Computed values

crystal	theory	remark	segregation energy referenced to the solute's lowest-energy site in bulk Ru (negative values favor segregation) [eV]
grain-boundary diffusion of Re along the (10$\bar{1}$1)[1$\bar{2}$10] symmetric tilt boundary of hcp Ru	PBEsol	the same calculation in r2SCAN missed its lab check	-0.09